{"compound": "amorphous gallium-zinc oxide (1:5 Ga:Zn)", "system": "O atom (neighbours Zn at 2.00 Å (which has 4 O), Zn at 2.01 Å (4 O), Zn at 2.03 Å (4 O), Zn at 2.07 Å (4 O)), defect-free, quenched sample 1, 1 eV broadening, energy scale calibrated to ZnO's measured peak", "method": "r²SCAN with half a core hole", "remark": "such values missed their lab check; a learned potential made the glass", "O K-edge absorption onset at a cross section of 0.25 Mb [eV]": 531.51, "O K-edge XAS centroid (528–548 eV) [eV]": 538.65, "E_peak (O K-edge XAS, peak 1 of 2) [eV]": 534.5, "photon energy of O K-edge absorption peak 2 of 2 [eV]": 537.3}
{"compound": "aqueous oxidation of the Si-H bond of Si(SiH3)(CH3)(OH)-H (a cluster model of silicon with carbon) by peracetic acid", "system": "3 further explicit waters, etchant at 1 mol/L, multistep oxidation", "method": "ωB97M-V/SMD//B3LYP-D4", "remark": "this method missed its lab check", "gas-phase electronic component of the free-energy barrier at 25 °C [kJ/mol]": 48.8, "implicit solvation term in ΔG‡ (25 °C) [kJ/mol]": -0.4, "ZPE part of the Gibbs barrier (25 °C) [kJ/mol]": 4.9, "finite-temperature enthalpy correction to the Gibbs free energy barrier (without ZPVE) at 25 °C [kJ/mol]": -1.8}
{"compound": "tetragonal SrTiO3(001) with a SrO top layer, initially bare, after 14.9 HF per nm² are adsorbed", "system": "removal of one surface atom as H2O(g), 1.21 nm² cell", "method": "RPBE//r²SCAN+rVV10", "remark": "not checked against measurements; a rebuilt layer, which a real surface needn't reach; an upper bound", "energy cost of removal at the easiest site found, with any ligands abstracted from the surface [eV]": 0.41}
{"compound": "the reaction RuO4* → RuO3* + O* on Al-terminated RuAl(100) precovered with 16.7 H per nm²", "system": "1.07 nm² cell", "method": "harmonic transition-state theory on r²SCAN+rVV10//rev-vdW-DF2", "remark": "the same calculation in rev-vdW-DF2 missed its lab check on clean surfaces' barriers; the surface itself rearranges; the layer rearranges into a higher form than its reference, and a lower one may exist; the saddle has no imaginary mode on a rigid slab; may be too fast, as any rise to the separated fragments isn't counted", "log10 of the forward rate constant in s⁻¹ at 200 °C": 2.4, "log10 of the forward rate constant in s⁻¹ at 300 °C": 4.3, "log10 of the forward rate constant in s⁻¹ at 400 °C": 5.6}
{"compound": "bare monoclinic WO3(001)", "system": "ordered monolayer of the thiol C7H8S (R-SH → RS* + H*, R = benzyl, H* on a surface anion), 1.84 molecules per nm², 1 per cell", "method": "r²SCAN+rVV10 on rev-vdW-DF2 geometries", "remark": "not checked against measurements; protons moved, so the layer isn't quite the equation's product", "grafting energy per molecule from the vapour onto the ungrafted surface (favourable when negative) [eV]": -1.26}
{"compound": "Sc(acac)3 adsorbed on Al/Sc-terminated Al3Sc(111) precovered with 10.3 Sc per nm²", "system": "2.03 nm² cell, acac: acetylacetonate", "method": "rev-vdW-DF2", "remark": "this method missed its lab check on clean surfaces; the surface itself rearranges; it may split as it lands; it binds differently on the clean surface", "adsorption energy difference from the bare surface (positive if weaker) [eV]": -8.66}
{"compound": "monoclinic HfO2", "space_group": "P21/c", "system": "Lu on Hf's site, charge +1, spin 1, about C1 symmetry, nucleus: Hf with 7 O at 2.04 to 2.23 Å, 2.14 Å from the atom with the most spin", "method": "PBEsol on HSE06 geometries", "remark": "a lower, rearranged state exists", "∫(ρ↑ − ρ↓) dV over the atom's Voronoi cell [electrons]": -0.010}
{"compound": "cadmium telluride", "space_group": "F-43m", "system": "in shear on (001) along [110], other stresses relaxed", "method": "HSE06 on r²SCAN geometries", "remark": "on a coarse k-mesh that may miss the band edges", "energy gap Eg at the strain of maximum r2SCAN stress [eV]": 1.02}
{"compound": "Al2O3 on Si(001)", "system": "O atom (bonded to 3 Al at 1.83 to 1.85 Å; 2.3 Å from the defect's centre; 2.7 Å into the amorphous Al2O3 from the interface) at an O vacancy (charge 0; 2.8 Å into the amorphous Al2O3 from the interface) in a stack", "method": "HSE06 ΔSCF", "remark": "atoms' shifts narrowly missed their lab check; one small model of the interface", "O 1s BE shift vs. the same atom without the defect [eV]": 0.22}
{"compound": "gas-phase reaction B(CH3)(OH)2 + H2O → B(OH)3 + CH4", "method": "PBE0-D3(BJ)//ωB97X-D3(BJ)", "enthalpy of reaction at 298 K [kJ/mol]": -117.0}
{"compound": "α-cristobalite SiO2(101) with 4.9 single silanols per nm²", "system": "band of the Hf-O stretch of OH bonded to Hf (one mode per cell) at the reacting site after the step Hf-O-H* + ZnEt2 → Hf-O-ZnEt* + C2H6 (earlier: HfCl4 binds at O-H and loses Cl as HCl, then H2O replaces the grafted group's Cl with OH, releasing HCl (three times)), 1.6 nm² cell", "method": "rev-vdW-DF2", "remark": "not checked against measurements; the product may have lower forms; less sure, as it couples to atoms that were held", "IR band intensity per simulation cell (electric field along the surface normal) [km/mol]": 3.8}
{"compound": "Si3H8* dissociation into SiH3SiHSiH3* and H* on Si-terminated TaSi2(10-12) with 15.7 preadsorbed F atoms per nm²", "system": "1.53 nm² cell", "method": "harmonic transition-state theory on rev-vdW-DF2", "remark": "this method missed its lab check on clean surfaces' barriers; the layer has a lower arrangement that the search missed; the surface itself rearranges; counts from the reactant's rearranged layer; the top may be too high, as its layer is in a higher form than the reactant's; the search may have missed a lower arrangement of the layer; may include a further rebuilding of the surface", "log10 of the reactive uptake coefficient at 300 °C, excluding site blocking by the layer": -12.9}
{"compound": "diamond (carbon)", "system": "substitutional Os (Os(C)), charge -1, spin 1/2, about C3v symmetry, nucleus: Os with 12 C at 1.82 to 2.59 Å, part of the defect and with the most spin", "method": "PBEsol on HSE06 geometries", "remark": "transition-metal guests' couplings missed their lab check; much of the isotropic part may be the PAW potential's error; the PAW potential made test molecules' isotropic parts too large; the orbital term is left out, and may be large; the isotropic part lacks core polarization", "¹⁸⁹Os isotropic hyperfine coupling constant [MHz]": 28.6}
{"compound": "near-interface As dangling bond with two As-Ga back bonds in Al2O3/As-terminated GaAs(001)", "system": "0.7 Å into the GaAs from interface 1, the upper As-terminated (001) face of GaAs against Al2O3, total charge 0, reaction: As-H → H in one of that atom's back bonds", "method": "HSE06 + transition-state theory with a kT/h prefactor", "remark": "one path at one site in one model; the bonds that change differ from those named; not checked against measurements", "log10 of the ZPE-corrected forward rate constant in s⁻¹ at 125 °C": -8.3, "log10 of the ZPE-corrected forward rate constant in s⁻¹ at 400 °C": 0.6}
{"compound": "amorphous gallium-zinc oxide (1:1 Ga:Zn)", "system": "Zn atom (bonded to 4 O; 3.84 Å from the defect) at an O vacancy holding one H (charge +1; as H on metal; the missing O was bonded to 2 Ga and 1 Zn; nearest metals Ga at 1.8 Å, Ga at 2.7 Å, Zn at 3.0 Å, Zn at 3.5 Å and Ga at 3.6 Å)", "method": "r2SCAN", "remark": "not checked against measurements; a learned potential made the glass; without the cell's charged background, about 0.2 eV higher per unit of positive charge; with the core hole its sign may differ", "initial-state chemical shift of the Zn 1s binding energy from its mean in the defect-free film [eV]": -0.15, "Zn 1s BE shift (initial state only, same atom, defective minus pristine) [eV]": 0.04}
{"compound": "gas-phase reaction between SiCl(CH3)3 and SiCl3 yielding Si(CH3)3 and SiCl4 by abstraction", "method": "CCSD(T)//ωB97X-D3(BJ)", "enthalpy of reaction at 298 K [kJ/mol]": 34.3}